According to rVV10, a neutral Te vacancy in Pt3S4Te2 (C2/m) (27-atom cell, from the pure elements) has a ΔEf of 1.60 eV.

At the r2SCAN level, a neutral Sc vacancy (6-fold site) in Sc8ZrN6 (R-3) (30-atom cell, from the pure elements) shows a ΔEf of 4.14 eV.

At the MS2 level, a neutral native tellurium interstitial in Pb₃SnSeTe₃ (Pmm2, No. 25) (32-site supercell, all Δμ = 0 relative to the elemental phases) (remark: doubtful: it includes the strain energy of another functional's geometry) shows a ΔEf of 0.99 eV.

According to LDA, a neutral vacant copper site in ScHf₂NiCu₂Al₃ (Amm2, No. 38) (36-site supercell, all Δμ = 0 relative to the elemental phases) (remark: doubtful: it includes the strain energy of another functional's geometry) has a ΔEf of 1.85 eV.

At the MACE-MPA-0 (machine-learned potential) level, a neutral vacant vanadium site (next to 8 Ru and 6 V) in V₅Ru₆Si (Cmmm, No. 65) (36-site supercell, all Δμ = 0 relative to the elemental phases) shows a ΔEf of 1.45 eV.

According to PET-OMat-S (machine-learned potential), a neutral nickel-on-titanium antisite defect in Ti₂Ni₉Zn (P4/mmm, No. 123) (48-site supercell, all Δμ = 0 relative to the elemental phases) has a ΔEf of 2.46 eV.

At the r2SCAN+D3(BJ)-ATM level, a neutral Ti vacancy (next to 1 Ti, 12 Zn and 3 Zr) in ZrTi3Zn8 (P3m1) (36-atom cell, from the pure elements) shows a ΔEf of 2.42 eV.

According to SOGGA, a neutral He interstitial in YLuS3 (Cmcm) (30-atom cell, from the pure elements) (remark: doubtful: it includes the strain energy of another functional's geometry) has a ΔEf of 1.08 eV.

According to HSE06, a neutral vacant zinc site (site 1 of 2) in MgCdZnO₃ (P2/m, No. 10) (24-site supercell, all Δμ = 0 relative to the elemental phases) (remark: doubtful: it includes the strain energy of another functional's geometry) has a ΔEf of 5.37 eV.

At the r2SCAN level, a neutral In vacancy (site 1 of 2) in CaIn2PbBr6 (R3) (30-atom cell, from the pure elements) shows a ΔEf of 1.20 eV.

At the HSE06 level, a neutral vacant magnesium site in SrMgGaGe₂ (I4̄m2, No. 119) (25-site supercell, all Δμ = 0 relative to the elemental phases) (remark: doubtful: it includes the strain energy of another functional's geometry) shows a ΔEf of 1.19 eV.

According to LDA, a neutral Ir vacancy (next to 1 Ir, 3 Mg and 8 Zn) in Mg2Ir3Zn6 (C2/m) (33-atom cell, from the pure elements) (remark: doubtful: it includes the strain energy of another functional's geometry) has a ΔEf of 1.23 eV.

At the MACE-MPA-0 (machine-learned potential) level, a neutral interstitial oxygen atom in TiPt (P4/mmm, No. 123) (32-atom supercell, Ti-rich conditions) shows a ΔEf of -3.02 eV.

According to rev-vdW-DF2, a neutral Se-on-Te antisite (site 3 of 3) in Pt4S2Se3Te3 (Pm) (24-atom cell, from the pure elements) (remark: doubtful: it includes the strain energy of another functional's geometry) has a ΔEf of -0.28 eV.

At the PBEsol level, a neutral Zn vacancy in CuZnRhO4 (Imma) (28-atom cell, from the pure elements) shows a ΔEf of 3.26 eV.

At the r2SCAN level, a neutral phosphorus-on-arsenic antisite defect (site 2 of 2) in Ga₆NP₃As₂ (Pm, No. 6) (24-site supercell, all Δμ = 0 relative to the elemental phases) shows a ΔEf of -0.22 eV.

According to HSE06, a neutral vacant gallium site (site 1 of 4) in Ga₇AsSb₆ (Imm2, No. 44) (28-site supercell, all Δμ = 0 relative to the elemental phases) (remark: doubtful: it includes the strain energy of another functional's geometry) has a ΔEf of 2.95 eV.

According to rev-vdW-DF2, a neutral selenium-on-palladium antisite defect in PdBiSe (P3m1, No. 156) (27-site supercell, all Δμ = 0 relative to the elemental phases) (remark: doubtful: it includes the strain energy of another functional's geometry) has a ΔEf of 0.53 eV.

According to HSE06, a neutral Pt vacancy (site 2 of 3) in SrPt3 (R-3m) (36-atom cell, Sr-rich) (remark: doubtful: it includes the strain energy of another functional's geometry) has a ΔEf of -0.28 eV.

According to PBEsol+D3(BJ), a neutral vacant indium site (site 7 of 7) in In₇AlAs₅Sb₃ (Pm, No. 6) (32-site supercell, all Δμ = 0 relative to the elemental phases) (remark: doubtful: it includes the strain energy of another functional's geometry) has a ΔEf of 2.63 eV.

At the vdW-DF2 level, a neutral tungsten-on-sulfur antisite defect in TaW₃S₂Se₆ (Pmm2, No. 25) (24-site supercell, all Δμ = 0 relative to the elemental phases) (remark: doubtful: it includes the strain energy of another functional's geometry) shows a ΔEf of 4.25 eV.

At the SevenNet-l3i5 (machine-learned potential) level, a neutral vacant oxygen site (site 1 of 4) in monazite-type CaSO₄ (24-site supercell, all Δμ = 0 relative to the elemental phases) shows a ΔEf of 2.91 eV.

According to PBEsol, a neutral vacant titanium site in TiAl₇ (Fm3̄m, No. 225) (32-atom supercell, Ti-rich conditions) (remark: doubtful) has a ΔEf of 1.39 eV.

According to r2SCAN+rVV10, a neutral vacant iron site (site 1 of 3) in ScHf₂Fe₉ (R3̄m, No. 166) (36-site supercell, all Δμ = 0 relative to the elemental phases) (remark: doubtful: it includes the strain energy of another functional's geometry) has a ΔEf of 2.96 eV.